Simulation summary

rhombohedral Ge₅TeSe₄ in #160
functional: r2SCAN+rVV10
bulk modulus B: 39 GPa